DFT results

compound  method  remark  Eb of the adatom relative to the free atom (negative = bound) [eV]
Pd/Cu(100) (single adatom)  r²SCAN+rVV10  this method missed its lab check on metal adatoms  -3.981
V/Pt(111) (single adatom)  GGA-PBEsol  the same calculation in r2SCAN+rVV10 missed its lab check on metal adatoms; functionals disagree on its spin  -5.937
P/Mo(100) (single adatom)  GGA-PBEsol  not checked against measurements  -7.410
Ni/Rh(111) (single adatom, 3% biaxial compression)  r²SCAN+rVV10  this method missed its lab check on metal adatoms; functionals disagree on its spin; the slab's magnetism may be an artefact  -3.778
Mn/Au(111) (single adatom, 3% biaxial compression)  r²SCAN+rVV10  this method missed its lab check on metal adatoms; the adatom is metastable, as it's lower once it enters or rearranges the surface  -2.967